With GLLB-SC, we obtain for monoclinic AgLiP2S6 [C2] (biaxially strained by -0.5% in the (010) plane) a mean electron effective mass of 1.92 m_e.
Calculations on trigonal IKMgNiO6 [P312] (biaxially strained by +3.6% in the (0001) plane) with r2SCAN yield a mean electron effective mass of 0.67 m_e.
With LDA, we obtain for CaZrO2I2 [P4mm] (at 2 GPa) a mean electron effective mass of 0.67 m_e.
Calculations on a sheet of GaSe with PBEsol yield a mean electron effective mass of 0.15 m_e.
Calculations on LiNbO3-type ZnGeO3 [R3c] (+2% biaxial strain in the (0001) plane) with r²SCAN+D3(BJ) yield a mean electron effective mass of 0.23 m_e.
In the lab, unstrained SiC (phase not stated) shows an electron mass of 0.6 m_e (mean value). Calculations on 51R-carborundum (biaxially strained by -0.8% in the (0001) plane) with PBE yield a mean electron effective mass of 0.49 m_e.
With PBE+D3, we obtain for tetragonal magnesium cadmium zinc telluride (MgCdZn2Te4) [P-4m2] a mean electron effective mass of 0.11 m_e.
With r2SCAN, we obtain for YScAl2N4 [C2/m] (remark: doubtful) a mean electron effective mass of 0.36 m_e.
Calculations on rhombohedral B4N3P [R-3m] (+4.5% shear deformation between [1-100] and [11-20]) with GLLB-SC yield a mean electron effective mass of 0.81 m_e.
Calculations on chalcopyrite MgSiN2 [I-42d] (+0.5% uniaxial strain along [001]) with PBE yield a mean electron effective mass of 0.42 m_e.
With PBE, we obtain for tetragonal strontium zirconium tin oxide (Sr2ZrSnO6) [P4/m] a mean electron effective mass of 0.43 m_e.
Calculations on tetragonal GeMgO2 [P4mm] (at a pressure of 6 GPa) with PBE yield a mean electron effective mass of 0.96 m_e.
With PBE, we obtain for Sc3YIn2N6 [C2/m] a mean electron effective mass of 0.31 m_e.
Calculations on rhombohedral lanthanum bismuth aluminum oxide (LaBiAl2O6) [R32] with PBE yield a mean electron effective mass of 0.33 m_e.
With optB88-vdW, we obtain for Pb5SSe2Te2 [R3m] (-1.2% biaxial strain in the (0001) plane) a mean electron effective mass of 0.14 m_e.
With LDA, we obtain for monoclinic N4Si2Zr [Pm] ([010] axis strained uniaxially by -1.2%) (remark: doubtful: the k-points may have missed a band edge, or a crossing of bands) a mean electron effective mass of 1.09 m_e.
Calculations on rhombohedral Pb5S3Te2 [R-3m] (biaxially strained by +0.8% in the (0001) plane) with PBEsol (remark: doubtful) yield a mean electron effective mass of 0.11 m_e.
In the lab, In2O3 (Ia-3) shows an electron mass of 0.3 m_e (crystalline). With r²SCAN+rVV10, we obtain for trigonal diindium trioxide (In2O3) [P3_121] a mean electron effective mass of 0.14 m_e.
Calculations on tetragonal hafnium tungsten oxide (HfWO5) [I4mm] with LDA yield a mean electron effective mass of 0.42 m_e.
With PBEsol, we obtain for rhombohedral magnesium zinc oxide (Mg3Zn2O5) [R-3m] a mean electron effective mass of 0.31 m_e.
Calculations on cubic potassium silver aluminum chloride (K2AgAlCl6) [Fm-3m] (biaxially strained by -0.8% in the (001) plane) with PBE yield a mean electron effective mass of 0.32 m_e.
With PBEsol, we obtain for trigonal gallium indium phosphide (Ga2InP3) [P3m1] (biaxially strained by -2.25% in the (0001) plane) a mean electron effective mass of 0.10 m_e.
With PBE, we obtain for orthorhombic magnesium cadmium zinc oxide (MgCdZn2O4) [Amm2] a mean electron effective mass of 0.18 m_e.
Calculations on tetragonal yttrium orthotantalate (YTaO4) [P-4m2] (at a pressure of 1.5 GPa) with PBE (remark: doubtful) yield a mean electron effective mass of 0.67 m_e.
Calculations on tetragonal cesium potassium magnesium selenide (CsKMgSe2) [P-4m2] (at a pressure of 1.5 GPa) with PBEsol yield a mean electron effective mass of 0.33 m_e.
With PBE, we obtain for cubic magnesium zinc oxide (Mg3ZnO4) [Pm-3m] ([111] axis strained uniaxially by -3%) a mean electron effective mass of 0.27 m_e.
Calculations on cubic strontium dichloride (in the BaCl2 lattice) with PBE yield a mean electron effective mass of 0.40 m_e.
With PBEsol, we obtain for monoclinic C2O6Sn [C2] a mean electron effective mass of 0.66 m_e.
Calculations on rhombohedral HfN4Si2 [R3m] with r²SCAN+rVV10 yield a mean electron effective mass of 0.31 m_e.
Calculations on cubic lutetium disilicate (Lu2Si2O7) [Fd-3m] ([110] axis strained uniaxially by +1%) with r2SCAN (remark: doubtful) yield a mean electron effective mass of 1.81 m_e.
With optB86b-vdW, we obtain for cubic caesium bromide (CsBr) [Pm-3m] (in the TlBr lattice) a mean electron effective mass of 0.46 m_e.
Calculations on orthorhombic BGaN3Y [Cmcm] with rev-vdW-DF2 yield a mean electron effective mass of 0.49 m_e.